Calculated properties

r2SCAN with HSE06 band edges gives a Ni_Li center in LiTaO3 in Pnma, no. 62 (remark: further charges may be stable) a number of unpaired spins in charge state +3 of 0.00, a number of unpaired spins in charge state +2 of 1, a number of unpaired spins in charge state +1 of 2 and a number of unpaired spins in charge state 0 of 1.
r2SCAN with HSE06 band edges gives a v_Ge center in BaGe2P2 in P42mc, no. 105 (site 4e at 0.17 0.5 0.62) a number of unpaired spins in charge state +2 of 0.00, a number of unpaired spins in charge state +1 of 1 and a number of unpaired spins in charge state 0 of 0.00.
r2SCAN+rVV10 with HSE06 band edges gives O on S's site in Rb2S2 in P-62m (site 2e at 0 0 0.32) a number of unpaired spins in charge state +1 of 1 and a number of unpaired spins in charge state 0 of 0.00.
r2SCAN+rVV10 with HSE06 band edges gives a N_Se center in W3Te2Se4 in P-6m2, no. 187 (site 2g at 0 0 0.41) a number of unpaired spins in charge state 0 of 1 and a number of unpaired spins in charge state -1 of 0.00.